First-principles data

Within RPBE, Si (Fd-3m) (under a constant hydrostatic tension of 2 GPa, in shear on (111) along [11-2], other stresses relaxed, stress and strain counted from the hydrostatic state) is found to have a true shear stress (at 21% shear strain) of 7.45 GPa, a true shear stress (at 24.5% shear strain) of 7.81 GPa, a true shear stress (at 28% shear strain) of 8.05 GPa, a true shear stress (at 31.5% shear strain) of 8.10 GPa, a true shear stress (at 35% shear strain) of 7.99 GPa and a true shear stress (at 38.5% shear strain) of 7.89 GPa.
An ordered alloy with Ga substituting for 1 of 8 Al atoms in aluminum nitride (P6_3mc, No. 186) (wurtzite, charge-neutral Al7GaN8 supercell, space group P3m1, (10-10)[-12-10] shear, other stress components relaxed) was studied in r2SCAN meta-GGA, where its true shear stress (at 1.4% shear strain) equals 1.86 GPa, its true shear stress (at 3.5% shear strain) equals 4.61 GPa, its true shear stress (at 7% shear strain) equals 8.95 GPa, its true shear stress (at 10.5% shear strain) equals 12.8 GPa, its true shear stress (at 14% shear strain) equals 16.0 GPa and its true shear stress (at 17.5% shear strain) equals 18.4 GPa.